Simulation summary

At the PBEsol level, the La₂Pd₂Cd (101) surface (No. 127) (7.0 Å slab) shows an electron work function of 3.03 eV.
According to r²SCAN, the ordered NbAs₀.₅P₀.₅ (010) surface (No. 44) (5.1 Å slab) has an electron work function of 4.45 eV.
According to revPBE, the (11-20) surface of Hf2P2S (P-3m1) (5.6 Å film) has an electron work function of 3.81 eV.
According to LDA, the NiAuSn₈ (010) surface (No. 21) (22.8 Å slab) has an electron work function of 4.27 eV.
At the PBE level, the (010) surface of NiCuAl (Imm2) (6.6 Å film) shows an electron work function of 4.35 eV.
According to vdW-DF-cx, Ga substituting for Ge in a sheet of SnGeS2Se2 (25% Ga) (remark: doubtful) has an electron work function of 6.24 eV.
At the LDA level, a thin film exposing the (110) face of TiFe (around 8 Å in thickness) shows an electron work function of 4.76 eV.
According to PBE, the MoP₂ (010) surface (No. 36) (11.1 Å slab) has an electron work function of 4.82 eV.
According to r²SCAN, the (010) surface of TiCoNi2Al2 (Amm2) (6.1 Å film) (remark: doubtful: the cell's symmetry or starting geometry may have kept it from a lower structure) has an electron work function of 4.57 eV.
At the PBE level, the (100) surface of Ba2Sb (I4/mmm) (5.3 Å film) shows an electron work function of 2.01 eV.
Measurements on TaN (phase not stated) find a work function of 4.3 eV (film, approximate, gate metal). At the PBEsol level, the theta-TaN (112̄0) surface (10.2 Å slab) shows an electron work function of 4.49 eV.
According to LDA, an ultrathin sheet of ordered Zr₀.₅Ti₀.₅Se₂ (No. 10) (2 monolayers) has an electron work function of 5.63 eV.